{"formula": "beta-gallium oxide", "case": "gallium-site yttrium, uncharged, at the octahedral gallium position", "xc": "HSE", "minimum principal value of the onsite force-constant tensor Φii of the yttrium atom [eV/Å²]": 14.6, "on-site force constant of Y along the intermediate principal axis [eV/Å²]": 20.5, "on-site IFC of Y (stiffest axis) [eV/Å²]": 24.0}
{"formula": "4H-silicon carbide", "sg": "P63mc", "case": "carbon-site yttrium, 4H phase, Y displaced from the quasi-cubic C site on relaxation, +2 charge state with 1 unpaired spin", "xc": "HSE", "remark": "from a small supercell, whose images affect the defect strongly", "minimum principal value of the onsite force-constant tensor Φii of the yttrium atom [eV/Å²]": 9.4, "on-site force constant of Y along the intermediate principal axis [eV/Å²]": 19.4, "on-site IFC of Y (stiffest axis) [eV/Å²]": 40.3}
{"formula": "zinc-blende aluminum phosphide", "case": "aluminum-site yttrium, electrically neutral", "xc": "GGA-PBEsol", "remark": "from a small supercell, whose images affect the defect strongly", "onsite force constant Φii of the yttrium atom along any direction [eV/Å²]": 10.6}
{"formula": "wurtzite aluminum nitride", "case": "aluminum-site yttrium, electrically neutral", "xc": "GGA-PBEsol", "minimum principal value of the onsite force-constant tensor Φii of the yttrium atom [eV/Å²]": 19.3, "on-site force constant of Y along the intermediate principal axis [eV/Å²]": 23.8, "on-site IFC of Y (stiffest axis) [eV/Å²]": 23.8}